HSE06 on r2SCAN geometries predicts that an O atom (bonded to 2 In and 2 Zn; 3.83 Å from the defect) at an O vacancy holding two H (charge 0; as two H on metals; the missing O was bonded to 2 In and 1 Ga; nearest metals Ga at 1.8 Å, In at 2.3 Å, Zn at 2.8 Å, In at 2.9 Å and Zn at 3.5 Å) in amorphous phase of InGaZnO4 (270 K/ps quench) (remark: such values missed their lab check; a learned potential made the glass; includes a lasting rearrangement of the glass) has a quadrupole coupling C_Q of ¹⁷O of 1.72 MHz.